At the r2SCAN meta-GGA level, hexagonal MgNSc2 (No. 194) (biaxially strained by -3% in the (0001) plane) shows a lattice parameter a of 3.141 Å, a c lattice constant of 15.91 Å, a crystal density of 3.132 g/cm^3, an average nearest-neighbor distance of 2.432 Å, a minimum first-shell coordination distance d_min of Mg of 3.141 Å and a d_max from Mg to its first coordination shell of 3.285 Å.

According to MACE-MPA-0 (machine-learned potential), K2Sn2O5 (C2/m) (remark: without LO-TO splitting) has a maximum zone-center phonon frequency (no LO-TO splitting) of 721 cm⁻¹.

According to HSE06+D3(BJ), In6S4Se2Te3 (Cm) (on the lattice of Sb6S4Se2Te3) has a calculated minimum direct band gap of 0.737 eV.

According to DFT (PBEsol), cubic AlNTi3 (No. 221) (uniaxial ε_[001] = +3.6%, ε⊥ = 0) has a calculated VBM–CBM gap of 0.0 eV.

According to PET-OMat-S (machine-learned potential), tetragonal CrPt6Sn (No. 123) has a bulk modulus K of 182 GPa.

At the r2SCAN+D3(BJ) level, orthorhombic H2OSe (No. 29) (under an applied pressure of 6 GPa) shows a calculated VBM–CBM gap of 2.1 eV.

According to PET-OMat-S (machine-learned potential), tetragonal Fe6MnNi7 (No. 123) (remark: without LO-TO splitting) has a maximum zone-center phonon frequency (no LO-TO splitting) of 282 cm⁻¹.

According to DFT (PBEsol), orthorhombic BaGe2Y (No. 63) has a cell volume per atom of 27 A^3/atom.

According to PET-OMat-S (machine-learned potential), tetragonal AlCo4Ti5 (No. 123) has a ΔEf of -0.4 eV atom⁻¹.

According to AM05, tetragonal O3SnZn (No. 140) has a lowest ω_opt(Γ) (< 0 if imaginary) of -315.0 cm⁻¹.

At the HSE06+D3(BJ) level, monoclinic C2H3HgClN (No. 11) shows a calculated VBM–CBM gap of 0.0 eV.

At the HLE17 level, rhombohedral CdI3Na (No. 148) shows an electron effective mass m* of 0.43 m₀.

At the PBEsol+D3(BJ) level, SrAgTeCl (P4/nmm) shows a ΔEf of -1.5 eV atom⁻¹.

According to DFT (PBEsol), trigonal CdS5SeZn5 (No. 156) has a cell volume per atom of 21 A^3/atom.

At the r2SCAN meta-GGA level, tetragonal AlMnSi (No. 129) shows a N(E) within ~0.2 eV of EF of 0.366 states/eV per atom, a spin polarization near the Fermi level of -16.72 % and a max. atomic spin moment ms of 1.921 μB.

At the DFT (PBEsol) level, MgCd3Te4 (R3m) shows an electron effective mass m* of 0.08 m₀.

According to DFT (PBEsol), tetragonal Cl5K2Ni (No. 107) (constrained to the Rb2NiCl5 lattice) has a calculated VBM–CBM gap of 0.4 eV.

At the PBEsol+DMFT level, tetragonal CoRh2Sn (No. 139) shows a largest long-lived d-shell local moment in the paramagnetic state of 1.772 μB and a largest instantaneous d-shell moment m_inst of 1.952 μB.

According to DFT (PBEsol), MgLa2NbO6 (R-3) has a ΔEf of -3.2 eV atom⁻¹.

According to r2SCAN meta-GGA, cubic FeSe6Sr2W (No. 225) has a ΔEf of -0.8 eV atom⁻¹.

At the rVV10 level, orthorhombic CO2 (No. 62) (under an applied pressure of 1 GPa) shows a lowest ω_opt(Γ) (< 0 if imaginary) of 52.56 cm⁻¹.

According to DFT (PBEsol), tetragonal GaNi6Zr (No. 123) has a lowest ω_opt(Γ) (< 0 if imaginary) of 124.0 cm⁻¹.

At the AM05 level, tetragonal Al2Mo5Ti (No. 115) shows a N(E) within ~0.2 eV of EF of 0.546 states/eV per atom.

According to HSE06 hybrid DFT, cubic CdKRbTe (No. 216) has a cell volume per atom of 40 A^3/atom.

At the r2SCAN+rVV10 level, YSc6InN8 (C2/m) shows a hole effective mass (harmonic mean over directions) of 0.402 m₀.

At the HSE06 hybrid DFT level, trigonal BrRhTe (No. 156) shows a calculated minimum direct band gap of 2.131 eV and a hole effective mass (harmonic mean over directions) of 1.098 m₀.

According to mTASK, monoclinic Mg2O4Si (No. 12) has an electron effective mass m* of 0.40 m₀.

At the LAK level, orthorhombic Pd3Pt3Y2 (No. 47) shows a N(E) within ~0.2 eV of EF of 0.564 states/eV per atom.

At the GFN1-xTB (tight binding) level, trigonal CSi (No. 156) shows an elastic constant C44 of 103.5 GPa, an isotropic Poisson ratio (VRH) of 0.238, a polycrystalline longitudinal elastic wave velocity vl of 11.31 km s⁻¹, a polycrystalline transverse sound velocity of 6.626 km s⁻¹ and a Debye characteristic temperature from elastic data of 969.4 K. When CSi (3C, F-43m) is measured, the Debye temperature is 1200 K (300 K). When CSi (phase not stated) is measured, the Poisson's ratio is 0.14 (ceramic grade CSi-3), the longitudinal speed of sound is 12200 m/s (ceramic, ultrasonic pulse-echo) and the transverse speed of sound is 7.49 km/s.

According to MACE-MPA-0 (machine-learned potential), tetragonal Ca2Ge3InIr4 (No. 115) has a cell volume per atom of 19 A^3/atom.

According to DFT (PBEsol), tetragonal Co8Ta (No. 139) has a N(E) within ~0.2 eV of EF of 1.164 states/eV per atom, a spin polarization near the Fermi level of -59.77 % and a max. atomic spin moment ms of 1.321 μB.

According to r2SCAN meta-GGA, SrGa2Te4 (Cccm) has a ΔEf of -0.9 eV atom⁻¹.